Computed values

Crystal, Functional, Nearest-neighbour Mo_ads–Si_surf distance [Å], d_min(Mo_ads-Mo_surf) [Å], Nearest-neighbour N_ads–Si_surf distance [Å], Length of the longest C-C bond within the adsorbed species [Å], Mo-N bond length of the adsorbed species [Å], C-N bond length of the adsorbed species [Å]
Mo((CH3)3CN) adsorbed on Si-terminated tetragonal MoSi2(112), rev-vdW-DF2, 2.51, 3.15, 1.76, 1.54, 1.99, 1.47